Calculated properties

r2SCAN+rVV10 run on ilmenite-type lithium tantalate finished: net moment = 0.00 μB/atom
DFT (PBEsol) run on ScZrRe3Al [P63mc, no. 186] finished: net moment = 0.00 μB/atom
r2SCAN+U run on Ca3BeV12O32 [P1, no. 1] (remark: the magnetic order is undecided) finished: net moment = 0.08 μB/atom
DFT (r2SCAN) run on Zr8TiTa3Pd32Al14 [Cmm2, no. 35] finished: net moment = 0.00 μB/atom
r2SCAN+rVV10 run on SrLaMnAlO6 [P4/nmm, no. 129] finished: net moment = 0.00 μB/atom
HSEsol run on beta-boron trioxide finished: net moment = 0.00 μB/atom
DFT (r2SCAN) run on CaCo4B [P6/mmm, no. 191] finished: net moment = 0.00 μB/atom
DFT (r2SCAN) run on Fe2Co [I4/mmm, no. 139] finished: net moment = 2.48 μB/atom
r2SCAN+rVV10 run on TlRhTe2 [R-3m, no. 166] finished: net moment = 0.00 μB/atom
DFT (r2SCAN) run on BaAl2O(BO3)2 [Cmcm, no. 63] finished: net moment = 0.00 μB/atom
r2SCAN+rVV10 run on Cs2SiSb2 [Ibam] finished: net moment = 0.00 μB/atom
DFT (r2SCAN) run on NiPdAu5CdIn [P1, no. 1] finished: net moment = 0.00 μB/atom